[AM05] D03 Fe3Ni, Ag atom occupying a Ni lattice site, 1/8 substitution (remark: doubtful: it includes the strain energy of another functional's geometry): ΔE_sub = 1.5 eV
[mBJ] ordered Cd0.5Hg0.5S0.5Te0.5 (R3m), I atom occupying a S lattice site, 1/7 substitution: theoretical largest energy gap near the Fermi level = 0.395 eV, theoretical ε(lowest unoccupied) − ε(highest occupied) = 0.000 eV
[r²SCAN+D3(BJ)] ordered InTe0.5Se0.5 (R3m), 2D sheet, 3 monolayers (remark: doubtful): E_vac − E_CBM = 4.1 eV
[DFT (LDA)] (11-20) ordered In0.5Al0.5As0.5Sb0.5 surface (P3m1), t_film = 8.6 Å: ionisation energy = 5.1 eV
[DFT (PBE)] GaAlP2 (Cm), neutral Ga vacancy (site 2 of 2), 32-atom cell: average nearest-neighbor outward relaxation at the defect site = 0.002 Å, maximum host-atom displacement Δr_max = 0.083 Å
[WC] VCrCl6, sheet: largest atomic spin magnetic moment = 2.737 μB
[DFT (r2SCAN)] Ba3 Hf2 O9 Zr1 (P4/mmm), neutral Ba monovacancy (site 1 of 2), 30 atoms/cell: theoretical largest energy gap near the Fermi level = 3.796 eV, theoretical ε(lowest unoccupied) − ε(highest occupied) = 0.000 eV
[DFT (PBE)] SnGeSb4Te8, sheet: ionisation energy = 4.6 eV
[HSE06@PBE] Bi2 S1 Se1 Te1 (R3m), 2D sheet, 2 monolayers (remark: doubtful): E_vac − E_CBM = 4.4 eV
[PBEsol+D3] Al2 Ga3 In1 P6 (P3m1), neutral antisite In on the Ga sublattice (site 2 of 3), 36 atoms per supercell, pure elements as reference (remark: doubtful: it includes the strain energy of another functional's geometry): E_f = 0.3 eV
[DFT (PBE)] Co5 Pd2 (C2/m): magnetic moment = 1.3 μ_B/atom
[WC] δ-TiH2 (Fm-3m), (110) surface, 4.6 Å film: electronic DOS in a window of about ±0.2 eV centered on the Fermi energy = 0.580 states/eV per atom
[DFT (r2SCAN)] (11-20) ordered Ga0.5Al0.5N surface (P3m1), t_film = 7.9 Å: theoretical bandgap energy = 2.6 eV
[DFT (PBEsol)] 1T-TiSe2, 2D sheet, 3 monolayers: workfunction = 5.4 eV
[SCAN] ordered ZrGe0.5Si0.5O4 (I-4), neutral antisite Ge on the Zr sublattice (site 2 of 2), 24 atoms per supercell, pure elements as reference (remark: doubtful: it includes the strain energy of another functional's geometry): E_f = 9.4 eV
[DFT (LDA)] C (R-3m), 2D sheet, 5 monolayers: workfunction = 4.5 eV [observed: C (graphene): work function = 4.5 eV (monolayer, neutral graphene)]
[DFT (PBEsol)] Al12 W1 (Im-3), neutral antisite W on the Al sublattice, 26 atoms/cell: electronic DOS in a window of about ±0.4 eV centered on the Fermi energy = 0.388 states/eV per atom
[vdW-DF] Se2 V1 (P-3m1), 2D sheet, thickness 1 layer: cleavage energy = 0.3 J/m^2
[PBE0@PBE] O2 Pb1 Sn1 (P4mm), 2D sheet, thickness 1 layer (remark: doubtful): E_vac − E_CBM = 2.5 eV
[HSE06@PBE] AlSb (F-43m), (110) surface, 6.6 Å film: E_vac − E_CBM = 4.6 eV [observed: electron affinity = 3.65 eV (single crystal, (110) face, photoelectric threshold minus gap)]
[PBE0@PBE] Pt1 S2 Se2 Zr1 (Pm), 2D sheet, thickness 1 layer (remark: doubtful): E_vac − E_CBM = 4.3 eV
[DFT (PBEsol)] InAlSb2 (P-4m2), Si substituting for Al, under -2.25% of biaxial strain in the (001) plane, 1 in 8: ΔE_sub = 1.1 eV
[DFT (LDA)] Se1 Zn1 (P6_422), neutral Se self-interstitial, 24 atoms/cell: theoretical ε(lowest unoccupied) − ε(highest occupied) = 0.000 eV
[PBE+D3(BJ)] ordered Ta0.5Nb0.5WS4 (Pmm2) (remark: doubtful): electronic DOS in a window of about ±0.4 eV centered on the Fermi energy = 0.414 states/eV per atom
[DFT (PBE)] (110) F3 Fe1 Na1 surface (Cmcm), t_film = 9.0 Å: ionisation energy = 4.1 eV
[MACE-MPA-0 (machine-learned potential)] SnPb2Mg3Se6 (C2/m): formation energy = -0.8 eV atom⁻¹
[LAK] HfZr5N6 (P-6m2), B substituting for N (site 3 of 3), 16.7% B: electronic DOS in a window of about ±0.4 eV centered on the Fermi energy = 0.329 states/eV per atom
[LAK] Co1 Ni1 Si4 (R-3m), Sn atom occupying a Si lattice site (10-fold site), 1/16 substitution (remark: doubtful: it includes the strain energy of another functional's geometry): ΔE_sub = 2.0 eV
[DFT (PBE)] (110) 3C-SiC surface, H-capped slab of thickness 20.1 Å: ionisation energy = 5.1 eV
[r²SCAN+D4] (010) Bi1 Sb3 Se2 Te4 surface (Cm), t_film = 8.4 Å: E_vac − E_CBM = 4.1 eV
[PBE0@PBE] CdZnGa4O8 (F-43m): theoretical largest energy gap near the Fermi level = 4.349 eV, theoretical ε(lowest unoccupied) − ε(highest occupied) = 4.349 eV
[PET-OMat-S+D3(BJ) (machine-learned potential)] Al2 Ga1 P3 (P3m1): GH = 48.48 GPa, Hill Young's modulus EH = 122.4 GPa, elastic stiffness c11 = 160.1 GPa, elastic stiffness c12 = 54.51 GPa, elastic stiffness c13 = 43.58 GPa, elastic stiffness c33 = 170.3 GPa